Within r2SCAN shifted to the HSE06 gap, Cd3O6Pu in R-3 is found to have a theoretical absorption onset relative to the band gap of 0.08 eV, a direct absorption edge (α = 10 μm⁻¹) of 2.69 eV, a linear absorption coefficient (direct transitions, 589 nm) of 0.00 per μm and a limiting efficiency of a 0.5-micrometre-thick solar cell based on the direct absorption spectrum of 9.5 %.
Co2FeV in P4/mmm was studied in DFT-r2SCAN, where its theoretical bandgap energy equals 0.00 eV.
AlMoO4 in Cmmm was studied in r2SCAN+U, where its effective electron mass in the b direction equals 3.1 m_0, its electron effective mass along c equals 3.5 m_0 and its me*[100] equals 4.7 m_0.
Y2CoIr3Ga4 in P-4m2 was studied in DFT-r2SCAN, where its stiffness coefficient c11 equals 187 GPa, its stiffness coefficient c12 equals 97.5 GPa, its stiffness coefficient c13 equals 133 GPa, its stiffness coefficient c33 equals 185 GPa, its stiffness coefficient c44 equals 30.5 GPa and its stiffness coefficient c66 equals 32.8 GPa.
Within r2SCAN+rVV10 shifted to the HSE06 gap, C15H8Cl5NO in P-1 is found to have a direct absorption edge (α = 1 μm⁻¹) of 3.87 eV, a theoretical absorption onset relative to the band gap of 0.08 eV, a direct absorption edge (α = 10 μm⁻¹) of 4.68 eV, a linear absorption coefficient (direct transitions, 589 nm) of 0.00 per μm and a limiting efficiency of a 0.5-micrometre-thick solar cell based on the direct absorption spectrum of 0.1 %.
GaLa2Ni3 in P63/mmc was studied in DFT-r2SCAN, where its reflectivity at 450 nm equals 52 %, its reflectivity at 550 nm equals 62 %, its reflectivity at 633 nm equals 61 % and its reflectivity at 650 nm equals 61 %.
W2TeSe3 in Pm was studied in r2SCAN+rVV10, where its W 5d PDOS at EF (states/eV/W atom) equals 0.11, its Te 5s PDOS at EF (states/eV/Te atom) equals 0.001, its Te 5p PDOS at EF (states/eV/Te atom) equals 0.060 and its Se 4p PDOS at EF (states/eV/Se atom) equals 0.060.
CaPt2Sc in P4/mmm was studied in DFT-r2SCAN, where its real part of the dielectric function at 633 nm equals -10 and its Im(ε) at 633 nm equals 9.2.
Within DFT-r2SCAN, CaLa4Pt4 in I4/m is found to have an imaginary part of the dielectric constant due to interband transitions at 3 eV of 6.5 and an imaginary part of the dielectric constant due to interband transitions at 5 eV of 5.9.
Within DFT-r2SCAN, Ga4La2O9 in Pbam is found to have a Bader partial charge averaged over La sites of 2.18 e, a Bader partial charge averaged over Ga sites of 1.97 e and a Bader partial charge averaged over O sites of -1.36 e.
Within DFT-r2SCAN, Mg4PdPt in C2/m is found to have a width of the photon-energy range with hyperbolic dispersion of 0.00 eV and an interband ε2 averaged over 800–2500 nm of 24.
Within DFT-r2SCAN, Ca2Pd3Ga2 in C2/m is found to have a Bader partial charge averaged over Ca sites of 1.38 e, a Bader partial charge averaged over Pd sites of -0.90 e and a Bader partial charge averaged over Ga sites of -0.03 e.
CaRhCuSi2 in I-4m2 was studied in DFT-r2SCAN, where its bare conduction-electron plasma energy Ep equals 5.10 eV, its position of the lowest plasmon resonance equals 16.21 eV, its plasmonic quality factor −ε1/ε2 at 633 nm equals 1.0, its solar absorptivity of the opaque material equals 36 %, its VLT (10 nm film) equals 49 % and its width of the photon-energy range with hyperbolic dispersion equals 0.00 eV.
HgTeTl2 in R-3m was studied in r2SCAN+rVV10 shifted to the HSE06 gap, where its theoretical absorption onset relative to the band gap equals 0.94 eV, its direct absorption edge (α = 10 μm⁻¹) equals 1.49 eV, its linear absorption coefficient (direct transitions, 589 nm) equals 90 per μm and its limiting efficiency of a 0.5-micrometre-thick solar cell based on the direct absorption spectrum equals 3.1 %.
B2Li4O5 in C2/c was studied in DFT-r2SCAN, where its convex hull distance ΔE_hull equals 41 meV/atom, its cohesive energy Ec equals 5.42 eV/atom and its mass density equals 2.22 g cm⁻³.
Ge4Ir2LaY in Immm was studied in DFT-r2SCAN, where its electronic DOS at the Fermi energy equals 0.37 per eV per atom.
Ga2IrPdSr in P4/nmm was studied in DFT-r2SCAN, where its bulk elastic modulus equals 107 GPa.
Within DFT-r2SCAN, NiSc in Pm-3m is found to have a reflectivity at 450 nm of 35 %, a reflectivity at 550 nm of 31 %, a reflectivity at 633 nm of 39 % and a reflectivity at 650 nm of 42 %.
Fe3Rh4Si in I4/mmm was studied in DFT-r2SCAN, where its wavelength of the dip in reflectivity equals 720 nm and its R_min at the reflectivity dip equals 51 %.
CaIn4Ni in Pmma was studied in DFT-r2SCAN, where its ρλ figure of merit along the worst transport axis equals 30.1 ×10⁻¹⁶ Ω m².
Within DFT-r2SCAN, HMgPSr in R-3m is found to have an average Bader volume per Sr atom of 20.1 Å^3, an average Bader volume per Mg atom of 6.5 Å^3, an average Bader volume per P atom of 41.1 Å^3 and an average Bader volume per H atom of 16.0 Å^3.
Within DFT-r2SCAN, TiV4Zr in I-4m2 is found to have an electronic DOS at the Fermi energy of 1.65 per eV per atom.
Within r2SCAN+rVV10 shifted to the HSE06 gap, C4H3BrClN3 in P21/c is found to have a long-wavelength index of refraction of 1.84, a clamped-ion dielectric permittivity ε(∞) of 3.38, a RI at 589 nm of 1.89, a static electronic birefringence of 0.411, a 589 nm birefringence of 0.465 and an Abbe number of 22.
Within r2SCAN+rVV10 shifted to the HSE06 gap, BrCsFH in Pm is found to have a long-wavelength index of refraction of 1.62, a clamped-ion dielectric permittivity ε(∞) of 2.63, a RI at 589 nm of 1.64, a static electronic birefringence of 0.074, a 589 nm birefringence of 0.077 and an Abbe number of 44.
IrNi9Zn2 in P4/mmm was studied in DFT-r2SCAN, where its electronic DOS at the Fermi energy equals 0.78 per eV per atom.
Os in P63/mmc was studied in DFT-r2SCAN, where its lightness in the CIE L*a*b* color space equals 76, its a* (CIELAB colour) equals 2, its CIELAB yellow-blue coordinate b* equals -12 and its CIELAB chroma C* equals 12.
Cu2HfNbSi4 in P4mm was studied in DFT-r2SCAN, where its imaginary part of the dielectric constant due to interband transitions at 0.5 eV equals 22, its imaginary part of the dielectric constant due to interband transitions at 0.75 eV equals 27, its imaginary part of the dielectric constant due to interband transitions at 1 eV equals 34, its imaginary part of the dielectric constant due to interband transitions at 1.25 eV equals 26, its imaginary part of the dielectric constant due to interband transitions at 1.5 eV equals 26 and its imaginary part of the dielectric constant due to interband transitions at 2 eV equals 31.
Hf2VPt in P4/mmm was studied in DFT-r2SCAN, where its n(Hf 5d) per atom summed over filled states equals 3.1, its occupied Hf 5d band center relative to the Fermi level equals -2.48 eV, its n(V 3d) per atom summed over filled states equals 3.9, its occupied V 3d band center relative to the Fermi level equals -1.54 eV, its n(Pt 5d) per atom summed over filled states equals 8.9 and its occupied Pt 5d band center relative to the Fermi level equals -4.29 eV.
P2SSeY4 in P2/m was studied in DFT-r2SCAN, where its lightness in the CIE L*a*b* color space equals 43, its a* (CIELAB colour) equals -10, its CIELAB yellow-blue coordinate b* equals -20 and its CIELAB chroma C* equals 23.
ThIBr in P21/m was studied in r2SCAN+rVV10, where its average Bader volume per Th atom equals 26.6 Å^3, its average Bader volume per I atom equals 39.3 Å^3 and its average Bader volume per Br atom equals 33.1 Å^3.
HfPo in P63/mmc was studied in DFT-r2SCAN, where its electric field gradient (EFG) Vzz at hafnium nuclei equals 5.08 ×10²¹ V/m², its Hf quadrupolar asymmetry parameter ηQ equals 0.00, its absolute value of eQV_zz/h at the hafnium nucleus equals 414 MHz, its highest Hf NQR frequency equals 88.7 MHz, its electric field gradient (EFG) Vzz at polonium nuclei equals 26.6 ×10²¹ V/m² and its Po quadrupolar asymmetry parameter ηQ equals 0.00.
Ge2Mn5 in Ibam was studied in DFT-r2SCAN, where its μ_0M_s equals 0.28 T and its Fermi-level spin polarization equals -14 %. As measured, Ge2Mn5 (κ, low-temperature phase) has a saturation moment per atom of 0.14 μB (100 K, N-type ferrimagnet, compensation point 395 K).